Within SevenNet-0 (machine-learned potential), rubidium hexaiodopalladate (#87) (remark: doubtful) is found to have a bulk modulus B$_{0}$ of 9 GPa.